r2SCAN+rVV10 with HSE06 band edges predicts that rhombohedral GaF3(01-12) on a rhombohedral CdCN2(01-12) substrate has a valence band offset (GaF3 relative to CdCN2) of -4.90 eV and a conduction band offset (GaF3 relative to CdCN2) of -0.735 eV.